| crystal | symmetry | case | theory | calculated smallest direct gap [eV] |
|---|---|---|---|---|
| ordered Hg0.5Zn0.5Se | P3m1, #156 | (11-20)-oriented surface, 8.3 Å thick film | HSE03 | 1.928 |
| ordered Hf0.5Zr0.5O2 | C2/m, #12 | 2D sheet, thickness 1 layer | rev-vdW-DF2 | 4.671 |
| AlVO4 | I-4m2, #119 | (100)-oriented surface, 5.5 Å thick film | DFT (LDA) | 0.792 |
| InGaSSe | R3m, #160 | 2D sheet, 3L | PBE0@PBE | 2.194 |
| WMoS3Se | Cm | sheet, 1 layer | DFT-HSE06 | 2.359 |
| Ge-III | - | (001)-oriented surface, film thickness: 8.8 Å, termination: H | HSE06@PBE | 2.130 |
| AgLiCl2 | R-3m, #166 | (10-10)-oriented surface, 4.3 Å thick film | DFT-PBE | 1.534 |
| SiS2 | P42/nmc, #137 | 2D sheet, 4L | DFT (LDA) | 1.831 |